Crystal, Space group, System, Theory, Remark, Result
cadmium mercury zinc telluride CdHg2ZnTe4, No. 8, -, HSE, -, hole effective mass mh* harmonically averaged over directions 0.144 m0
F5MoNa2O, No. 107, -, GGA-PBEsol, doubtful, hole effective mass mh* harmonically averaged over directions 5.896 m0
SrSiTeO6, P-6c2, -, GGA-PBEsol, -, hole effective mass mh* harmonically averaged over directions 2.459 m0; G_VRH 56.42 GPa; isotropic Young's modulus in the Voigt–Reuss–Hill (VRH) scheme 145.7 GPa; C11 266.2 GPa; C12 119.3 GPa
NbRuP, F-43m, -, rSCAN, -, hole effective mass mh* harmonically averaged over directions 0.607 m0
GeSi7Sn2, No. 8, -, HSEsol, -, "hole effective mass mh* harmonically averaged over directions 0.184 m0; energy of mixing ΔE_mix (reference states: SnSi4 and SnGe4, both in space group C2/m) 5.504 meV per atom"
GeHf2Mg2O8, No. 5, -, r2SCAN+D3(BJ)-ATM, doubtful, hole effective mass mh* harmonically averaged over directions 2.093 m0
F6Ge4S, No. 146, -, HSE06+D3(BJ), doubtful, hole effective mass mh* harmonically averaged over directions 1.351 m0
KLi6O6P, No. 166, -, r²SCAN, -, hole effective mass mh* harmonically averaged over directions 1.755 m0
Cl2Fr2I3NbSe, No. 8, -, r²SCAN, -, "hole effective mass mh* harmonically averaged over directions 0.777 m0; frequency of the highest optical mode at Γ in the computed cell 341.3 1/cm; energy of mixing ΔE_mix (reference states: Fr2NbSeCl5 and Fr2NbSeI5, both in space group I4mm) 17.60 meV per atom"
Sr2CaO2ClBr, I4mm, -, PBEsol+D3, doubtful, hole effective mass mh* harmonically averaged over directions 0.945 m0
strontium lanthanum tantalum oxide Sr2LaTaO6, No. 148, -, HSE, doubtful, hole effective mass mh* harmonically averaged over directions 2.744 m0
Al2AsIn4P5, No. 156, -, LDA, -, hole effective mass mh* harmonically averaged over directions 0.179 m0
sodium rhodium selenide NaRhSe2, No. 160, -, WC, -, hole effective mass mh* harmonically averaged over directions 1.556 m0
Br2Cu2HgI2, No. 1, -, TM, -, hole effective mass mh* harmonically averaged over directions 0.734 m0
Pt2S4Se2Sn, No. 156, -, MVS, -, hole effective mass mh* harmonically averaged over directions 1.330 m0
CaGa2P2O7, R32, -, GGA-PBEsol, -, hole effective mass mh* harmonically averaged over directions 1.863 m0
indium cadmium bismuth bromide InCdBiBr6, No. 149, -, rev-vdW-DF2, -, hole effective mass mh* harmonically averaged over directions 0.862 m0; frequency of the highest optical mode at Γ in the computed cell 144.5 1/cm
AsK3O9Ta2, No. 164, -, MVS, doubtful, hole effective mass mh* harmonically averaged over directions 1.359 m0
rocksalt CsF, No. 225, under biaxial strain of +0.75% in the (001) plane, r²SCAN, doubtful, hole effective mass mh* harmonically averaged over directions 1.951 m0
AsAu2Cs3NaP, No. 6, -, r2SCAN+D3(BJ), -, hole effective mass mh* harmonically averaged over directions 0.733 m0
Br3Cl3Li5Na, No. 1, -, r2SCAN+rVV10, doubtful, hole effective mass mh* harmonically averaged over directions 1.779 m0
potassium aluminum sulfide KAlS2, No. 5, -, vdW-DF3-opt2, doubtful, hole effective mass mh* harmonically averaged over directions 2.319 m0
strontium lithium magnesium phosphide Sr3Li2Mg2P4, No. 164, -, GGA-PBEsol, -, hole effective mass mh* harmonically averaged over directions 0.383 m0; G_VRH 40.85 GPa; isotropic Young's modulus in the Voigt–Reuss–Hill (VRH) scheme 97.13 GPa; C11 112.0 GPa; C12 26.79 GPa
lead zinc cadmium oxide Pb2Zn3CdO6, No. 5, -, GGA-PBEsol, doubtful, hole effective mass mh* harmonically averaged over directions 0.909 m0